Simulation summary

| compound | symmetry | theory | electron effective mass [electron masses] |
|---|---|---|---|
| PdSO<sub>3</sub> | C2/m, no. 12 | r2SCAN+rVV10 | 1.20 |
| TcRbO<sub>2</sub>F<sub>4</sub> | P-42<sub>1</sub>m, no. 113 | r2SCAN+rVV10 | 40.00 |